DFT results

compound; space group; method; Δω = ω(compressed) − ω0 of the highest Raman-active mode at 1% linear compression [cm^-1]
Ni2ThSi2; I4/mmm; PBEsol; 25.6
BeNi11Ge4; I41/amd; r2SCAN; 24.1